compound & space group & system & method & remark & ¹⁷O principal hyperfine coupling constant (smallest in magnitude) [MHz] & principal component of A(¹⁷O) with the second-largest magnitude [MHz] & largest-magnitude principal value of the ¹⁷O hyperfine tensor [MHz] & core spin-polarisation contribution to A_iso(¹⁷O) [MHz] \\
\hline
monoclinic hafnia & - & nearest-neighbor La_Hf–H_i pair, charge -1, spin 1/2, about C1 symmetry, nucleus: O with 4 Hf at 2.12 to 2.22 Å, 2.15 Å from the atom with the most spin & HSE06 & this charge is never the stable one & 0.96 & 1.30 & -8.85 & 1.38 \\
alpha-quartz silicon dioxide & P3221, no. 154 & nearest-neighbor C_Si–P_Si pair, charge 0, spin 1/2, about C1 symmetry, nucleus: O with 1 C at 1.35 Å and 1 Si at 1.62 Å, 1.35 Å from the atom with the most spin & HSE06 & this charge is never the stable one & -2.07 & -3.13 & -52.0 & 11.6 \\